compound & space group & system & theory & result \\
\hline
trigonal Al$_4$Ga$_3$N$_8$Sc & P3m1 & - & DFT (PBEsol) & isotropically averaged refractive index n(λ → ∞) 2.324; extraordinary minus ordinary refractive index 0.014 \\
monoclinic AsBiLu$_2$O$_8$ & C2 & (001) biaxial strain, ε = +1.2% & DFT (PBEsol) & isotropically averaged refractive index n(λ → ∞) 2.309 \\
tetragonal Ge$_2$HfO$_8$Zr & I$\bar{4}$m2 & - & DFT (PBEsol) & isotropically averaged refractive index n(λ → ∞) 2.108; extraordinary minus ordinary refractive index 0.118 \\
hexagonal lutetium oxysulfide & P6$_3$/mmc & - & DFT (PBEsol) & isotropically averaged refractive index n(λ → ∞) 2.331; extraordinary minus ordinary refractive index -0.026 \\